DyB2C2 [P4/mbm], (001) facet, terminated by Dy over B2C2 and, on the other side, terminated by B2C2 over Dy / DFT (r2SCAN) / mean surface energy γ 1.86 J m⁻² / half the trace of the mean surface stress tensor (tensile positive) 1.7 N/m
4H-BaRhO3 [P63/mmc], (10-10) surface, ending in Ba2O2 over 2 O and, on the other side, ending in 2 O over BaRh2 / DFT (r2SCAN) / mean surface energy γ 1.01 J m⁻² / half the trace of the mean surface stress tensor (tensile positive) -0.2 N/m
SrAgAl6 [P4/mmm], (100) facet, terminated by SrAgAl2 over 4 Al and, on the other side, terminated by 4 Al over SrAgAl2 / DFT (r2SCAN) / mean surface energy γ 0.96 J m⁻² / half the trace of the mean surface stress tensor (tensile positive) 1.8 N/m
BiMn(AsO4)2 [Imm2], (011) facet, terminated by Mn over 2 O and, on the other side, terminated by Bi over 2 O / DFT (r2SCAN) / mean surface energy γ 0.29 J m⁻² / half the trace of the mean surface stress tensor (tensile positive) 0.9 N/m
Bi3PdO7 [C2221], (111) facet, terminated by O over O and Pd and, on the other side, terminated by O over Bi / DFT (r2SCAN) / mean surface energy γ 0.55 J m⁻² / half the trace of the mean surface stress tensor (tensile positive) 0.6 N/m
YCo12B6 [R-3m], (02-21) facet, terminated by Y over 2 Co and, on the other side, terminated by 2 Co over Co2B / DFT (r2SCAN) / mean surface energy γ 2.42 J m⁻² / half the trace of the mean surface stress tensor (tensile positive) 1.8 N/m
Pd3Te2 [R32], (11-20) facet, terminated by 2 Te over 2 Pd and, on the other side, terminated by Pd over 2 Pd / DFT (r2SCAN) / mean surface energy γ 0.79 J m⁻² / half the trace of the mean surface stress tensor (tensile positive) 0.3 N/m
Y3Ni6Ga2 [Im-3m], (100) facet, terminated by Y4Ni4 over 4 Ni and, on the other side, terminated by 4 Ni over Y / DFT (r2SCAN) / mean surface energy γ 1.63 J m⁻² / half the trace of the mean surface stress tensor (tensile positive) 1.2 N/m
ZrCu4Ag [F-43m], (111) facet, terminated by Ag over Cu and, on the other side, terminated by 3 Cu over Zr / DFT (r2SCAN) / mean surface energy γ 1.76 J m⁻² / half the trace of the mean surface stress tensor (tensile positive) 1.3 N/m
YScN2 [P4/mmm], (001) facet, terminated by YN over ScN and, on the other side, terminated by ScN over YN / DFT (r2SCAN) / mean surface energy γ 1.19 J m⁻² / half the trace of the mean surface stress tensor (tensile positive) 2.7 N/m
MnGaAl [P42/mmc], (001) surface, ending in Mn over GaAl and, on the other side, ending in GaAl over Mn / DFT (r2SCAN) / mean surface energy γ 1.68 J m⁻² / half the trace of the mean surface stress tensor (tensile positive) 1.0 N/m
La7GdO12 [I212121], (101) facet, terminated by La3GdO6 over O and, on the other side, terminated by O over La3O3 / DFT (r2SCAN) / mean surface energy γ 0.94 J m⁻² / height of occupied surface states above the valence-band maximum (VBM) 0.27 eV / depth of empty surface states below the conduction band minimum 0.43 eV / half the trace of the mean surface stress tensor (tensile positive) 0.2 N/m